Calculated properties

formula & symmetry & case & method & volume [Å³ per atom] \\
\hline
TaNb$_{2}$C$_{3}$ & Immm & +1% (001) biaxial strain & LDA & 11 \\